Computed values

the first transition state in the aqueous cleavage of the Si-O bond of Si(OH)3-OGe(OH)3 (a cluster model of SiGe's oxide) by F⁻ with NH4⁺, 3 further explicit waters, etchant at 1 mol/L, its parts already together, associative path; at this point: Si-F forms
functional: ωB97M-V/SMD//B3LYP-D4
Wiberg bond index of the Si–O bond to the leaving group: 0.70
IAO charge on the central Si atom: 1.90 e
net atomic charge of the leaving O from IAO population analysis: -0.98 e
Wiberg index of the developing Si···F bond: 0.23

first transition state in the aqueous cleavage of the Si-O bond of Si(CH3)2(OH)-OSi(OH)3 (a cluster model of a low-k organosilicate) by HO2⁻ (keeping its O-O bond), 3 further explicit waters, etchant at 1 mol/L, associative path; at this point: Si-O forms and H transfer
functional: ωB97M-V/SMD//B3LYP-D4
Wiberg bond index of the Si–O bond to the leaving group: 0.69
IAO charge on the central Si atom: 1.67 e
net atomic charge of the leaving O from IAO population analysis: -1.00 e
Wiberg index of the developing Si···O bond: 0.17

second transition state in the aqueous cleavage of the Si-O bond of Si(CH2CH2CF3)(OH)2-OSiH3 (a cluster model of a low-k film or a silane's monolayer) by H3PO4, 3 further explicit waters, etchant at 1 mol/L, associative path; at this point: Si-O breaks
functional: ωB97M-V/SMD//B3LYP-D4
Wiberg bond index of the Si–O bond to the leaving group: 0.22
IAO charge on the central Si atom: 1.80 e
net atomic charge of the leaving O from IAO population analysis: -0.86 e

first intermediate in the aqueous cleavage of the Si-O bond of Si(CH3)2-O in the ring Si(CH3)2O(SiH2O) (a cluster model of a low-k organosilicate) by H3PO4, 3 further explicit waters, etchant at 1 mol/L, associative path; at this point: adduct
functional: ωB97M-V/SMD//B3LYP-D4
Wiberg bond index of the Si–O bond to the leaving group: 0.61
IAO charge on the central Si atom: 1.64 e
net atomic charge of the leaving O from IAO population analysis: -0.98 e

the first transition state in the aqueous cleavage of the Si-O bond of Si(OH)3-OSiH3 (a cluster model of SiO2) by H3PO4, no further explicit waters, etchant at 1 mol/L, associative path; at this point: Si-O forms and H transfer
functional: ωB97M-V/SMD//B3LYP-D4
Wiberg bond index of the Si–O bond to the leaving group: 0.51
IAO charge on the central Si atom: 1.89 e
net atomic charge of the leaving O from IAO population analysis: -0.87 e
Wiberg index of the developing Si···O bond: 0.45

second intermediate in the aqueous cleavage of the Si-O bond of Si(OH)3-OSi(CH3)3 (a cluster model of a silylated oxide or low-k film) by HF, 3 further explicit waters, etchant at 1 mol/L, associative path; at this point: adduct
functional: ωB97M-V/SMD//B3LYP-D4
Wiberg bond index of the Si–O bond to the leaving group: 0.41
IAO charge on the central Si atom: 1.92 e
net atomic charge of the leaving O from IAO population analysis: -0.83 e
Wiberg bond index (WBI) for the new Si-F bond: 0.51

second saddle point along the reaction coordinate for Si–O cleavage by OH⁻ in water (SiO2 modeled as a SiF3-OSiH3 cluster), 6 further explicit waters, etchant at 1 mol/L, associative path; at this point: Si-O forms
functional: ωB97M-V/SMD//B3LYP-D4
Wiberg bond index of the Si–O bond to the leaving group: 0.63
IAO charge on the central Si atom: 1.97 e
net atomic charge of the leaving O from IAO population analysis: -1.00 e
Wiberg index of the developing Si···O bond: 0.10

third intermediate in the aqueous cleavage of the Si-O bond of Si-OH at a corner of the cage Si4O6, whose other corners bear H (a cluster model of SiO2) by water (helped by H3PO4), 3 further explicit waters, etchant at 1 mol/L, associative path; at this point: adduct
functional: ωB97M-V/SMD//B3LYP-D4
Wiberg bond index of the Si–O bond to the leaving group: 0.43
IAO charge on the central Si atom: 1.87 e
net atomic charge of the leaving O from IAO population analysis: -0.71 e

Int2 of Si-O bond breaking in SiF3-OSi(OH)3 by F⁻ in aqueous solution (cluster model of SiO2), 2 further explicit waters, etchant at 1 mol/L, associative path; at this point: adduct
functional: ωB97M-V/SMD//B3LYP-D4
Wiberg bond index of the Si–O bond to the leaving group: 0.56
IAO charge on the central Si atom: 1.98 e
net atomic charge of the leaving O from IAO population analysis: -1.04 e

second transition state in the aqueous cleavage of the Si-O bond of Si(OSiH3)2(OH)-OH (a cluster model of SiO2) by HO2⁻ (keeping its O-O bond), 3 further explicit waters, etchant at 1 mol/L, associative path; at this point: H transfer
functional: ωB97M-V/SMD//B3LYP-D4
Wiberg bond index of the Si–O bond to the leaving group: 0.39
IAO charge on the central Si atom: 1.86 e
net atomic charge of the leaving O from IAO population analysis: -0.76 e

fourth intermediate in the aqueous cleavage of the Si-O bond of Si(OH)F2-OSi(OH)3 (a cluster model of SiO2) by H2F3⁻, 3 further explicit waters, etchant at 1 mol/L, associative path; at this point: adduct
functional: ωB97M-V/SMD//B3LYP-D4
Wiberg bond index of the Si–O bond to the leaving group: 0.39
IAO charge on the central Si atom: 1.99 e
net atomic charge of the leaving O from IAO population analysis: -0.87 e

TS3, acid (H3O⁺) hydrolysis of the Si-O bond of SiF3-OSiH3 (SiO2 cluster), aq., 6 further explicit waters, etchant at 1 mol/L, associative path; at this point: H transfer
functional: ωB97M-V/SMD//B3LYP-D4
Wiberg bond index of the Si–O bond to the leaving group: 0.44
IAO charge on the central Si atom: 2.03 e
net atomic charge of the leaving O from IAO population analysis: -0.89 e

the fourth transition state in the aqueous cleavage of the Si-O bond of Si(OSiH3)F2-OSiH3 (a cluster model of SiO2) by F⁻, 4 further explicit waters, etchant at 1 mol/L, associative path; at this point: Si-O breaks
functional: ωB97M-V/SMD//B3LYP-D4
Wiberg bond index of the Si–O bond to the leaving group: 0.14
IAO charge on the central Si atom: 1.96 e
net atomic charge of the leaving O from IAO population analysis: -0.88 e

the second transition state in the aqueous cleavage of the Si-O bond of Si(OH)3-OH by water (helped by HF), 3 further explicit waters, etchant at 1 mol/L, associative path; at this point: H transfer
functional: ωB97M-V/SMD//B3LYP-D4
Wiberg bond index of the Si–O bond to the leaving group: 0.67
IAO charge on the central Si atom: 1.88 e
net atomic charge of the leaving O from IAO population analysis: -0.88 e

first transition state in the aqueous cleavage of the Si-O bond of Si(OH)3-OGe(OH)3 (a cluster model of SiGe's oxide) by HO2⁻ (keeping its O-O bond), 3 further explicit waters, etchant at 1 mol/L, associative path; at this point: Si-O forms
functional: ωB97M-V/SMD//B3LYP-D4
Wiberg bond index of the Si–O bond to the leaving group: 0.71
IAO charge on the central Si atom: 1.89 e
net atomic charge of the leaving O from IAO population analysis: -0.98 e
Wiberg index of the developing Si···O bond: 0.21

the first intermediate in the aqueous cleavage of the Si-O bond of Si(CH3)(OH)2-OSi(OH)3 (a cluster model of a low-k organosilicate) by HF with HCl, 3 further explicit waters, etchant at 1 mol/L, its parts already together, associative path; at this point: adduct
functional: ωB97M-V/SMD//B3LYP-D4
Wiberg bond index of the Si–O bond to the leaving group: 0.68
IAO charge on the central Si atom: 1.83 e
net atomic charge of the leaving O from IAO population analysis: -1.01 e
Wiberg bond index (WBI) for the new Si-F bond: 0.46

silicon nitride cluster model Si(NH2)3-NH2 at the first transition state of its H3PO4-facilitated Si–N hydrolysis in water, 3 further explicit waters, etchant at 1 mol/L, associative path; at this point: Si-O forms
functional: ωB97M-V/SMD//B3LYP-D4
Wiberg index of the developing Si···O bond: 0.14

TS3 of F⁻ attack on the Si-O bond of the SiF3-OSiH3 cluster model of SiO2 in aqueous solution, 2 further explicit waters, etchant at 1 mol/L, associative path; at this point: 2 H transfers
functional: ωB97M-V/SMD//B3LYP-D4
Wiberg bond index of the Si–O bond to the leaving group: 0.44
IAO charge on the central Si atom: 1.96 e
net atomic charge of the leaving O from IAO population analysis: -0.95 e

second transition state for Si–O bond cleavage in SiF3-OSi(OH)3 (SiO2 cluster model) by HF in aqueous solution, 1 further explicit water, etchant at 1 mol/L, associative path; at this point: H transfer
functional: ωB97M-V/SMD//B3LYP-D4
Wiberg bond index of the Si–O bond to the leaving group: 0.49
IAO charge on the central Si atom: 2.08 e
net atomic charge of the leaving O from IAO population analysis: -0.94 e

first intermediate in the aqueous cleavage of the Si-O bond of Si(NH2)2(OH)-OSiH3 (a cluster model of silicon oxynitride) by HF2⁻ with NH4⁺, 3 further explicit waters, etchant at 1 mol/L, its parts already together, associative path; at this point: adduct
functional: ωB97M-V/SMD//B3LYP-D4
Wiberg bond index of the Si–O bond to the leaving group: 0.66
IAO charge on the central Si atom: 1.85 e
net atomic charge of the leaving O from IAO population analysis: -1.03 e
Wiberg bond index (WBI) for the new Si-F bond: 0.49

first transition state in the aqueous cleavage of the Si-O bond of Si(OH)-O at a corner of the cube Si8O12, whose other corners bear H (a cluster model of SiO2) by acid hydrolysis with H3O⁺, 3 further explicit waters, etchant at 1 mol/L, associative path; at this point: Si-O forms and H transfer
functional: ωB97M-V/SMD//B3LYP-D4
Wiberg bond index of the Si–O bond to the leaving group: 0.70
IAO charge on the central Si atom: 1.92 e
net atomic charge of the leaving O from IAO population analysis: -1.00 e
Wiberg index of the developing Si···O bond: 0.28

first intermediate of Si-N bond rupture in Si(NH2)3-N(CH3)SiH3 (cluster representation of SiCN) by HF and H3O⁺ in water, 3 further explicit waters, etchant at 1 mol/L, its parts already together, associative path; at this point: adduct
functional: ωB97M-V/SMD//B3LYP-D4
Wiberg bond index (WBI) for the new Si-O bond: 0.42